Computed values

Crystal; Space group; System; expt.; Functional; Remark; Result
Zn2Ti3O8; R32; -; ZnTi1.5O4 (alloy, spinel, Fd-3m): density = 4.52 g/cm³ (X-ray density); r²SCANh; -; "calculated direct gap E_g^dir 3.62 eV; density 4.63 g/cm3; decomposition energy ΔE_d (compound minus competing phases) 95 meV/atom"
LiCa3Al6O12; R3m; -; -; r2SCAN; the magnetic order is undecided; magnetic moment per atom 0.05 μB/atom
NaGaO2; Pna21; temperature: 300; -; HSE06; -; phonon thermal conductivity along c at 300 K from Boltzmann transport calculations with the HSE06 hybrid functional 10.16 W/(m·K)
nickel beryllium phosphide (Ni4Be4P); R3m; -; -; r2SCAN; -; resistivity ρ at 300 K 13.3 uOhm cm